Simulation summary

the reaction Ni(CH2CHCH2)(Cp)* → Ni(Cp)* + CH2CHCH2* on Si-terminated NiSi2(111) precovered with 5.2 CH2CHCH2 per nm² (slab area 1.15 × 10⁻¹⁴ cm² per cell) was studied in harmonic transition-state theory on rev-vdW-DF2 (remark: this method missed its lab check on clean surfaces' barriers; the barrier may be too high, as the path starts above the reactants' lowest state; counts from the reactant's rearranged layer; the top may be too high, as its layer is in a higher form than the reactant's; the search may have missed a lower arrangement of the layer; the path may rise further; a lower path may have been missed; only an estimate, as no saddle converged; may be too fast, as any rise to the separated fragments isn't counted), where its log₁₀ of the reaction probability per gas-surface collision at 300 °C, without blocking by the layer equals -33.9. The reaction O-AlMe(OiPr)* + N2H4 → O-Al(OiPr)(NHNH2)* + CH4 (co-reactant's ligand exchange; following O-H* + AlMe2(OiPr) → O-AlMe(OiPr)* + CH4; the grafted Al is bonded to one O and one OH of the surface) on α-cristobalite SiO2(101) with a single-silanol density of 4.9 nm⁻² (simulation box cross-sectional area: 1.63 nm2) was studied in RPBE//r2SCAN+rVV10 (remark: not checked against measurements), where its ΔE from infinitely separated reactants to infinitely separated products equals -0.58 eV, its final-state energy with the by-product desorbed, referenced to the isolated reactants (best site found) equals -0.84 eV, its E(adsorbed products before desorption) − E(separated reactants) equals -0.49 eV and its energy of desorption of the volatile reaction product equals -0.10 eV. A Be-for-Zr substitution in Pb2ZrTiO6 (R3m, rhombohedral) (each chemical potential set to the energy per atom of the pure element) was studied in r2SCAN with HSE06 band edges (remark: not checked against measurements), where its midgap formation energy equals 3.88 eV and its stable charge state q at midgap EF equals -2 e. Within rev-vdW-DF2, the band of the antisymmetric Ru-C stretch of C bonded to two C and four Ru (mixed with the antisymmetric Ru-C stretch of CH bonded to two C and two Ru; one mode per cell) at the reacting site after the step RuCp2 → C10H9Ru* + H* (RuCp2 dissociates at a C-H bond of a ring) on bare Ru(0001) (1.0 nm² cell) (remark: not checked against measurements; the product may have lower forms) is found to have an out-of-plane IR intensity per cell of 2.9 km/mol.